Simulation summary

compound & symmetry & system & method & remark & result \\
\hline
intermetallic TaTiIr$_{10}$ & No. 47 & - & LDA & - & calculated band gap 0.00 eV \\
intermetallic LaCdGa & No. 194 & - & PBEsol & - & lowest optical phonon at the zone centre (negative if imaginary) -117.6 cm⁻¹ \\
mercury zinc telluride (Hg$_{3}$ZnTe$_{4}$) & No. 7 & - & HSEsol & - & calculated band gap 0.27 eV \\
CaSnCl6 & P312 & - & MACE-MPA-0 (machine-learned potential) & - & bulk modulus 18 GPa \\
intermetallic Ca$_{5}$PdAg$_{4}$ & No. 123 & [100] axis strained by +1%, remaining dimensions unchanged & r²SCAN & - & density of states within about 0.2 eV of the Fermi level 0.572 states/eV per atom; energy relative to the unstrained cell 0.543 meV/atom; uniaxial stress, positive in tension 0.599 GPa \\
chalcopyrite-type CuPN$_{2}$ & - & - & WC & - & hole mass (harmonic mean over directions) 1.974 m_e \\
C$_{6}$H$_{8}$N$_{2}$Te$_{2}$ & No. 14 & external pressure of 4.5 GPa & HISS+SOC & - & calculated band gap 0.00 eV \\
MnInAsSe & No. 160 & - & PBEsol & not the ground state & lowest optical phonon at the zone centre (negative if imaginary) 40.99 cm⁻¹ \\
intermetallic BaSn & No. 194 & with the lattice vectors of BaBi & r²SCAN & - & mean Fermi velocity 2.879 10⁵ m/s \\
RuCo2NiAl2 & P3m1 & at 7.5 GPa & LDA & doubtful & volume 11.0 Å³/atom \\
Zn$_{2}$BiSbO$_{6}$ & No. 148 & - & PET-OMat-S (machine-learned potential) & without LO-TO splitting & top optical phonon 619 cm-1 \\
Mo$_{2}$As$_{2}$P & No. 8 & - & HSE06 & doubtful: it includes the strain energy of another functional's geometry & energy of formation -0.38 eV/atom \\
NbTeSe & No. 164 & - & vdW-DF & - & density of states within about 0.4 eV of the Fermi level 0.614 states/eV per atom \\
intermetallic Ag$_{2}$CuAl$_{2}$ & No. 12 & - & PBEsol & - & volume 14.9 Å³/atom \\
copper aluminum gallium selenide (Cu$_{2}$AlGaSe$_{4}$) & No. 82 & - & PBEsol+SOC & - & hole mass (harmonic mean over directions) 0.189 m_e \\
copper hafnium zirconium selenide (Cu$_{4}$HfZrSe$_{6}$) & No. 6 & [010] axis strained by +1.6%, remaining dimensions unchanged & r2SCAN+D3(BJ) & - & mean distance to the nearest neighbour 2.469 Å; shortest distance from Se to its first shell of neighbours 2.445 Å; longest distance from Se to its first shell of neighbours 2.809 Å \\
sodium manganese chloride (Na$_{2}$Mn$_{3}$Cl$_{8}$) & No. 166 & 120° magnetic order & PBEsol & - & largest spin moment on one atom 4.303 μB; energy relative to the parallel start -14.98 meV per Mn atom \\
TiMn2Ga & Fm-3m & - & LDA (VWN) & doubtful & density of states within about 0.2 eV of the Fermi level 0.715 states/eV per atom; mean Fermi velocity 1.714 10⁵ m/s; spin polarisation near the Fermi level -67.68 %; largest spin moment on one atom 1.895 μB \\
Zr$_{2}$CrWTa$_{4}$C$_{8}$ & No. 2 & (001) biaxial strain, ε$_{∥}$ = +3%, ε$_{⊥}$ = 0 & r²SCAN & - & net moment 0.14 μB/atom \\
intermetallic Ti$_{2}$CoAu & No. 123 & - & optB88-vdW & - & calculated band gap 0.00 eV \\
scandium bismuth ruthenium oxide (ScBiRu$_{2}$O$_{6}$) & No. 12 & - & r²SCAN & - & density of states within about 0.2 eV of the Fermi level 0.535 states/eV per atom \\
Ca$_{2}$CdPSb & No. 36 & - & HSE06 & - & calculated band gap 1.40 eV \\
titanium selenide (Ti$_{5}$Se$_{4}$) & No. 87 & external pressure of 5 GPa & HSE06 & - & density of states within about 0.2 eV of the Fermi level 0.501 states/eV per atom \\
sodium cadmium arsenide (Na$_{4}$CdAs$_{2}$) & No. 166 & +2.4% isotropic strain within the (0001) plane & HSE06 & - & volume 29.9 Å³/atom \\